DFT results

formula	system	method	Bader net charge Q_ads [e]	ΔΦ_ads [eV]	largest harmonic frequency of the adsorbed species [cm^-1]
CH2OH on Ru(0001) with 1.3 cod nm⁻² preadsorbed	1.59 nm² cell, cod: 1,5-cyclooctadiene	rev-vdW-DF2	-0.33	-0.16	3445